First-principles data

Compound; Symmetry; Theory; Result
Cs₃(NH₃)₄F₃; I4̄3d; DFT-HSE06; "calculated minimum direct energy gap 6.68 eV; calculated band gap with SOC 6.67 eV"
ScMgIrSn; F4̄3m; DFT-r2SCAN; "electron DOS effective mass 3.9 mₑ; effective density of states for electrons at T = 300 K 1.9e+20 cm^-3; energy of the next conduction band above the lowest one 1.09 eV; hole effective mass 0.42 mₑ; density of states effective mass of holes 2.8 mₑ; valence band effective density of states Nv at 300 K 1.2e+20 cm^-3"
Ba₂SrGa₂Sn₂; Immm; DFT-r2SCAN; D(EF) 0.29 per eV per atom
CoNi₃; Pmm2; DFT-r2SCAN; "reflectivity at 450 nm 68 %; reflectivity at 550 nm 71 %; reflectivity at 633 nm 71 %; reflectivity at 650 nm 71 %"
YNb₂Ru₅B₂; Cmmm; DFT-r2SCAN; "small-sphere absorption in water over the 400–700 nm range 7.0 μm²/μm³; small-sphere absorption in water over the 700–1350 nm range 2.5 μm²/μm³"
La₂Au₃In; Fmmm; DFT-r2SCAN; "free-carrier plasma frequency 3.76 eV; square root of the mean-square Fermi velocity 4.43 ×10⁵ m/s; resistivity–mean free path product (ρλ) 17.3 ×10⁻¹⁶ Ω m²; min. plasma freq. 3.63 eV; maximum plasma frequency 3.84 eV; figure of merit ρλ along the optimal transport axis 15.7 ×10⁻¹⁶ Ω m²"
Hf₂Zr₃Zn; P4/mmm; DFT-r2SCAN; "reflectivity at 450 nm 47 %; reflectivity at 550 nm 56 %; reflectivity at 633 nm 60 %; reflectivity at 650 nm 60 %"
LiNiCo₂F₈; Cmmm; r2SCAN+U; magnetic moment per atom 0.42 μB per atom
ZrCo₄Si₂; P4₂/mnm; DFT-r2SCAN; "small-sphere absorption in water over the 400–700 nm range 17 μm²/μm³; small-sphere absorption in water over the 700–1350 nm range 4.0 μm²/μm³"
Ba₃Pt₄Sb₄; Immm; r2SCAN+rVV10; cell volume per atom 27.0 A^3/atom
SrAg₂Si₂; I4/mmm; DFT-r2SCAN; maximum ρλ over the transport axes 17.5 ×10⁻¹⁶ Ω m²
Ba₂Zn₃; Cmce; DFT-r2SCAN; "smallest zinc–zinc separation d_min 2.69 angstrom; nearest-neighbour bond length d(Ba–Zn) 3.44 angstrom"
Sc₃RhS₆; R3̄; DFT-r2SCAN; "number of electrons in occupied 3d states per Sc atom 1.6; number of electrons in occupied 4d states per Rh atom 7.7; centre of gravity of the occupied Rh 4d states with respect to the top of the valence band -2.76 eV; number of electrons in occupied 3p states per S atom 4.7; centre of gravity of the occupied S 3p states with respect to the top of the valence band -2.61 eV"
MoP₂O₇; P2₁/c; r2SCAN+U; formation enthalpy -2.34 eV per atom
Sc4PdAu2Zn; R-3m; DFT-r2SCAN; "elastic stiffness constant C11 171 GPa; elastic stiffness constant C12 83.6 GPa; elastic stiffness constant C13 70.2 GPa; elastic stiffness constant C33 181 GPa; elastic stiffness constant C44 37.3 GPa; elastic stiffness constant C14 -10.3 GPa"
CuAuZn2; I4/mmm; DFT-r2SCAN; "PDOS(EF) of copper 3d orbitals per eV per atom of Cu 0.079; PDOS(EF) of gold 5d orbitals per eV per atom of Au 0.056; PDOS(EF) of zinc 3d orbitals per eV per atom of Zn 0.005"
Y4Au3Sn; Pmm2; DFT-r2SCAN; B0 81 GPa
Sr₂CaInO; P4/mmm; r2SCAN+rVV10; mean interband ε″ (800–2500 nm) 3.9
CsSb₄O₆Br; P6/mmm; r2SCAN+rVV10; electron band mass 0.81 mₑ
TlHgO; C2/m; r2SCAN+rVV10; "electric field gradient Vzz at Tl -25.7 ×10²¹ V/m²; Tl-site field-gradient asymmetry parameter 0.53; electric field gradient Vzz at O 8.60 ×10²¹ V/m²; O-site field-gradient asymmetry parameter 0.03; magnitude of the O quadrupole coupling constant 5.32 MHz; highest zero-field quadrupole resonance frequency of the O nuclei 1.60 MHz"
CaEuPd₄Tl₂; P6̄m2; DFT-r2SCAN; "reflectivity at 450 nm 47 %; reflectivity at 550 nm 53 %; reflectivity at 633 nm 58 %; reflectivity at 650 nm 61 %"
BaPtAu₃; P6₃/mmc; DFT-r2SCAN; "nearest-neighbour bond length d(Pt–Au) 2.72 angstrom; nearest-neighbour bond length d(Ba–Au) 3.37 angstrom"
CHAgO₂; Pccn; r2SCAN+rVV10; "number of electrons in occupied 2p states per O atom 4.7; centre of gravity of the occupied O 2p states with respect to the top of the valence band -4.81 eV"
MnNi₂Zn; Fm3̄m; DFT-r2SCAN; "reflectivity at 450 nm 43 %; reflectivity at 550 nm 52 %; reflectivity at 633 nm 54 %; reflectivity at 650 nm 56 %"
Fe₃Pd₂Pt; Cmmm; DFT-r2SCAN; "nearest-neighbour bond length d(Fe–Pd) 2.67 angstrom; nearest-neighbour bond length d(Fe–Pt) 2.67 angstrom"
KSr₂YBr₈; P2/m; r2SCAN+rVV10; "nearest-neighbour bond length d(Y–Br) 2.78 angstrom; nearest-neighbour bond length d(Sr–Br) 2.97 angstrom; nearest-neighbour bond length d(K–Br) 3.10 angstrom"
AgRhF₄; C2/c; DFT-r2SCAN; "electron DOS effective mass 4.5 mₑ; effective density of states for electrons at T = 300 K 2.4e+20 cm^-3; energy of the next conduction band above the lowest one 0.00 eV; hole effective mass 4.4 mₑ; density of states effective mass of holes 7.5 mₑ; valence band effective density of states Nv at 300 K 5.1e+20 cm^-3"
AmP₃O₉; C222₁; DFT-r2SCAN; "electron DOS effective mass 18 mₑ; effective density of states for electrons at T = 300 K 1.9e+21 cm^-3; energy difference from the first conduction band to the next with the same spin 2.51 eV; hole effective mass 49 mₑ; density of states effective mass of holes 15 mₑ; valence band effective density of states Nv at 300 K 1.5e+21 cm^-3"
MgPt₂Cu; I4/mmm; DFT-r2SCAN; "mean atoms-in-molecules (AIM) charge on Mg 1.64 e; mean atoms-in-molecules (AIM) charge on Pt -0.93 e; mean atoms-in-molecules (AIM) charge on Cu 0.22 e"
tetragonal strontium magnesium tungstate; -; DFT-r2SCAN; D_calc 6.44 g/cc
Ge₂WF₈; P1̄; r2SCAN+U+rVV10; "density of states effective mass of holes 15 mₑ; valence band effective density of states Nv at 300 K 1.5e+21 cm^-3; energy separation to the next valence band of the same spin 0.51 eV"
Ca2NiCu; P21/m; DFT-r2SCAN; "nearest-neighbour bond length d(Ni–Cu) 2.36 angstrom; nearest-neighbour bond length d(Ca–Cu) 2.94 angstrom"